First-principles data

individual Pd atom on the (111) surface of Cu; r²SCAN+rVV10; nearest-neighbour distance to Cu at the saddle point for the most facile hop 2.39 angstrom; height h at the TS of the most favorable hop, above the top atom of the clean surface 1.88 angstrom; Bader charge in the transition state (TS) of the easiest hop -0.20 e; magnitude of the adatom's Hirshfeld spin moment at the transition state of the lowest-barrier hop 0.00 μB